Simulation summary

1. Nb2MnCu9 [P4/mmm]: PET-OMat-S (machine-learned potential) (remark: not the ground state) mean atomic volume 13.5 Å^3/atom
2. Mg₂LaAs₂ [P-3m1, #164], biaxially strained by +4.5% in the (0001) plane: r²SCAN density of states within about 0.2 eV of the Fermi energy 0.438 states/eV per atom, direction-averaged in-plane stress σ_ip (positive for tension) 4.587 GPa